With r²SCAN, we obtain for Fe3CoGa [#8] a crystal density of 8.23 g cm⁻³, a formation energy ΔEcp relative to the most competing phases of 57 meV atom⁻¹, a crystal binding energy relative to isolated atoms of 4.43 eV per atom and a D(EF) of 0.44 per eV per atom.